{"formula": "ordered In0.5Al0.5BP2", "sg": "P3m1", "case": "-4.5% biaxial strain in the (0001) plane", "xc": "PET-MAD-S 1.6 (machine-learned potential)", "cell volume per atom [Å³/atom]": 15.9}
{"formula": "Nb2WV2", "sg": "R-3m", "xc": "r²SCAN", "DOS near EF (about ±0.2 eV) [states/eV per atom]": 1.249, "G_Hill [GPa]": 31.72, "Young's modulus (Voigt–Reuss–Hill average) [GPa]": 90.47, "C11 [GPa]": 241.6, "C12 [GPa]": 181.3, "C13 [GPa]": 188.3}
{"formula": "Ir7Mo", "sg": "P-6m2", "case": "on the lattice of MoCo7", "xc": "r²SCAN", "G_Hill [GPa]": 388.2, "Young's modulus (Voigt–Reuss–Hill average) [GPa]": 1040, "C11 [GPa]": 1746, "C12 [GPa]": 773.8, "C13 [GPa]": 722.7, "C33 [GPa]": 1779}
{"formula": "MgHg4S5", "sg": "P3m1", "case": "-1% uniaxial strain along [1-100]", "xc": "r²SCAN", "lattice constant a [Å]": 4.140, "length of lattice vector c [Å]": 33.95, "D_calc [g/cm^3]": 6.455, "mean distance to the closest neighbouring atom [Å]": 2.533, "minimum distance from Mg to its nearest neighbors [Å]": 2.445, "first-shell Mg bond distance (max.) [Å]": 2.497}
{"formula": "Li2CdPbO4", "sg": "Imma", "case": "Imma order with 62% unlike pairs", "xc": "MS0", "remark": "doubtful: it includes the strain energy of another functional's geometry", "enthalpy of formation [eV/atom]": -1.29}
{"formula": "C5H5NO3", "sg": "Pnma", "case": "at 1 GPa", "xc": "SevenNet-0+D3(BJ) (machine-learned potential)", "lowest optical phonon frequency at Γ (imaginary shown as negative) [cm⁻¹]": -44.56}
{"formula": "AgPt4Y", "sg": "F-43m", "xc": "HSE06", "calculated bandgap [eV]": 0.00}
{"formula": "TaAg4", "sg": "C2/m", "xc": "HSE06", "calculated bandgap [eV]": 0.00}
{"formula": "Mn2HfP2", "sg": "I4/mmm", "xc": "SevenNet-0 (machine-learned potential)", "G_Hill [GPa]": 39.21, "Young's modulus (Voigt–Reuss–Hill average) [GPa]": 109.6, "C11 [GPa]": 219.1, "C12 [GPa]": 192.3, "C13 [GPa]": 141.3, "C33 [GPa]": 225.0}
{"formula": "Fe2NbZrP2", "sg": "Pmn2_1", "xc": "HSE06", "cell volume per atom [Å³/atom]": 12.9}
{"formula": "Nb2Se5", "sg": "Pmma", "xc": "MACE-MPA-0 (machine-learned potential)", "enthalpy of formation [eV/atom]": -0.38}
{"formula": "CoNbW6Ta2", "sg": "Amm2", "xc": "HSE06", "total magnetic moment per atom [Bohr magnetons per atom]": 0.21}
{"formula": "HgIrBa2N", "sg": "P4/mmm", "xc": "LDA", "cell volume per atom [Å³/atom]": 24.2}
{"formula": "Zn2PbSSe2", "sg": "P3m1", "xc": "mBEEF", "remark": "doubtful: it includes the strain energy of another functional's geometry", "enthalpy of formation [eV/atom]": -0.39}
{"formula": "SnCd3Si2O8", "sg": "C2/m", "case": "on the lattice of Mg3SnSi2O8", "xc": "PBEsol", "median of the optical transition energies [eV]": 7.134}
{"formula": "ordered Cs1.5Rb0.5O", "sg": "P-4m2", "xc": "B3PW91", "cell volume per atom [Å³/atom]": 30.4}
{"formula": "Mn2CrI6", "sg": "C2/m", "xc": "LDA", "remark": "doubtful: it includes the strain energy of another functional's geometry", "enthalpy of formation [eV/atom]": -0.61}
{"formula": "barium metasilicate", "sg": "R-3m", "case": "-0.75% biaxial strain in the (0001) plane", "xc": "SCAN", "calculated bandgap [eV]": 4.52}
{"formula": "Li10SiP2Se12", "sg": "P42mc", "case": "-1% uniaxial strain along [100]", "xc": "r²SCAN", "cell volume per atom [Å³/atom]": 22.4}
{"formula": "Pb2HfCaO6", "sg": "P4mm", "xc": "HSE06", "calculated direct band gap [eV]": 2.949}
{"formula": "Na4Li4HfZrO8", "sg": "P-1", "xc": "M08-SO", "calculated direct band gap [eV]": 6.870}
{"formula": "C2N2S3", "sg": "Pnma", "case": "at 2 GPa", "xc": "rVV10", "average electron effective mass [m_e]": 0.71}
{"formula": "PtMgLiSb", "sg": "F-43m", "xc": "rMS-RPBEl", "cell volume per atom [Å³/atom]": 17.1}
{"formula": "Pt3Cr", "sg": "P6_3/mmc", "case": "spins up-down-up-down", "xc": "r²SCAN", "remark": "doubtful", "total energy with respect to the solution started from parallel spins [meV per Cr atom]": -25.84}